Computed values

| compound | symmetry | system | theory | remark | result |
|---|---|---|---|---|---|
| TlNO3 | R3m | - | PBEsol | - | Voigt–Reuss–Hill shear modulus 5.06 GPa; modulus of elasticity (Hill average) 13.84 GPa; c11 39.71 GPa; c12 20.91 GPa; c13 14.95 GPa |
| tetragonal LaYAuZn | P4mm, tetragonal | - | HSE06 | - | density of states within about 0.2 eV of the Fermi energy 0.664 states/eV per atom; average band velocity magnitude at EF 3.918 10⁵ m/s; Voigt–Reuss–Hill shear modulus 28.49 GPa; modulus of elasticity (Hill average) 74.31 GPa; c11 96.34 GPa; c12 48.22 GPa |
| tetragonal CoRh2Zn | P4/mmm, tetragonal | - | r2SCAN | - | cell volume per atom 13.2 Å^3/atom |
| orthorhombic BeCdSeTe | I212121, orthorhombic | - | r2SCAN | - | bulk modulus 56 GPa |
| tetragonal Pt8NiPd | P4/m, tetragonal | +1.6% (001) biaxial strain | PBEsol | - | density of states within about 0.2 eV of the Fermi energy 1.715 states/eV per atom; degree of spin polarisation around EF -16.30 %; maximum local spin moment 0.667 Bohr magnetons; strain energy 5.532 meV atom⁻¹; mean in-plane stress σ∥ (positive = tensile) 3.508 GPa |
| Rb3AsSe4 | I-43m | - | PBEsol | - | formation energy from the elements -0.77 eV atom⁻¹ |
| tetragonal CsLiSe | P4/nmm, tetragonal | - | PBEsol | - | c13 13.86 GPa; c33 28.48 GPa; c44 10.86 GPa; νH 0.238; polycrystalline P-wave velocity 2.953 km s⁻¹; polycrystalline transverse sound velocity 1.731 km s⁻¹ |
| AlNbMo4 | P-3m1 | - | PET-OMat-S (machine-learned potential) | - | c44 57.26 GPa; νH 0.356; polycrystalline P-wave velocity 5.728 km s⁻¹; polycrystalline transverse sound velocity 2.707 km s⁻¹; Debye temperature from elastic constants 359.6 K |
| monoclinic AgZnInS3 | Cm, monoclinic | - | r2SCAN | without LO-TO splitting | highest optical phonon frequency at Γ 349 cm-1 |
| cubic Mg2AuAg | Fm-3m, cubic | initial space group: Fm-3m | r2SCAN | - | cell volume per atom 17.6 Å^3/atom |
| tetragonal ordered NbW0.25Mo0.75 | P4/mmm, tetragonal | - | PET-MAD-S 1.6 (machine-learned potential) | - | Voigt–Reuss–Hill shear modulus 60.68 GPa; modulus of elasticity (Hill average) 160.7 GPa; c11 256.9 GPa; c12 97.96 GPa; c13 99.56 GPa; c33 259.8 GPa |
| trigonal LiMn3S4F2 | P-3m1, trigonal | +2% [11-20] uniaxial strain | r2SCAN+rVV10 | - | a 3.392 Å; lattice parameter c 15.75 Å; crystal density 3.528 g/cm³; mean nearest-neighbour (NN) spacing 2.299 Å; min. S–1NN distance 2.341 Å; distance from S to its farthest first-shell neighbor 2.588 Å |
| tetragonal Ti4Ru | I4/m, tetragonal | - | PBEsol | - | c33 264.9 GPa; c44 65.22 GPa; νH 0.304; polycrystalline P-wave velocity 6.115 km s⁻¹; polycrystalline transverse sound velocity 3.242 km s⁻¹; Debye temperature from elastic constants 432.3 K |
| YSc3S8 | P1 | - | WC | doubtful: it includes the strain energy of another functional's geometry | mixing energy relative to YS2 and ScS2 in the C2/m structure 10.73 meV atom⁻¹ |
| Sr2Ca2P2S | I4/mmm | - | HSE06 | - | crystal density 2.848 g/cm³; mean nearest-neighbour (NN) spacing 2.777 Å; a 5.052 Å; lattice parameter c 15.96 Å; mean distance between the phosphorus site and the 9 closest atoms 3.414 Å |
| tetragonal NbRh2Al3 | P4/mmm, tetragonal | -2% (001) biaxial strain | PBEsol | - | density of states within about 0.2 eV of the Fermi energy 0.411 states/eV per atom; strain energy 10.41 meV atom⁻¹; mean in-plane stress σ∥ (positive = tensile) -5.528 GPa |
| YMoO3 | Pnma | +2.4% uniaxial strain along [001] | CHGNet 0.3.0 (machine-learned potential) | not the ground state | strain energy 2.052 meV atom⁻¹; σ_uniaxial (tensile > 0) 2.160 GPa |
| trigonal SnTaS3Se | P3m1, trigonal | - | LAK | - | density of states within about 0.2 eV of the Fermi energy 0.342 states/eV per atom |
| cubic Ba2IrZnO6 | Fm-3m, cubic | -1% (001) biaxial strain | vdW-DF-cx | not the ground state | total magnetic moment per atom 0.26 μ_B/atom |
| TlCu3O2 | P2 | at 20 GPa | r2SCAN | without LO-TO splitting | highest optical phonon frequency at Γ 701 cm-1 |
| monoclinic MgZn2STeSe | C2, monoclinic | - | HSE06 | - | calculated min. direct gap 2.454 eV |
| tetragonal Pd4Zn2InSn | P4/mmm, tetragonal | - | PBEsol | - | frequency of the lowest Γ-point optical mode (negative values denote imaginary frequencies) 43.92 cm-1 |
| orthorhombic V3Pd | Cmmm, orthorhombic | - | LDA | - | density of states within about 0.2 eV of the Fermi energy 1.112 states/eV per atom; average band velocity magnitude at EF 2.924 10⁵ m/s |
| tetragonal ordered AlAs0.25Sb0.75 | P-4m2, tetragonal | -2% [100] uniaxial strain | PBEsol | - | cell volume per atom 27.4 Å^3/atom |
| tetragonal V5RuSi2 | P-4m2, tetragonal | - | HSEsol | - | cell volume per atom 12.2 Å^3/atom |
| Sn4SiGe5 | Imm2 | -3% biaxial strain in the (010) plane | PBEsol | without LO-TO splitting | highest optical phonon frequency at Γ 360 cm-1 |
| rhombohedral Ti3VCN3 | R3m, rhombohedral | - | HSEsol | - | calculated electronic band gap 0.00 eV |
| tetragonal MgLaZn2In | I-4m2, tetragonal | - | PET-OMat-S (machine-learned potential) | - | c44 39.61 GPa; νH 0.291; polycrystalline P-wave velocity 3.881 km s⁻¹; polycrystalline transverse sound velocity 2.105 km s⁻¹; Debye temperature from elastic constants 246.3 K |
| Mn3Co4Si | I4/mmm | - | PBEsol | without LO-TO splitting | highest optical phonon frequency at Γ 349 cm-1 |
| tetragonal ScLa2Y | P4/mmm, tetragonal | - | HSE06 | doubtful: the cell is unstable against strain in DFT | bulk modulus 36 GPa |
| rhombohedral Hf2Ta3Pt | R-3m, rhombohedral | - | WC | doubtful: it includes the strain energy of another functional's geometry | formation energy from the elements -0.34 eV atom⁻¹ |
| AgCd2AlS4 | I-42m | - | r2SCAN | - | frequency of the lowest Γ-point optical mode (negative values denote imaginary frequencies) 42.62 cm-1; lattice thermal conductivity at room temperature, averaged over x, y and z 2.424 W/mK; 300 K lattice thermal conductivity (LTC) transverse to the c axis 2.480 W/mK; lattice thermal conductivity in the c direction at room temperature 2.313 W/mK; isotropic average of the lattice thermal conductivity tensor at room temperature in the absence of isotopic disorder 2.437 W/mK |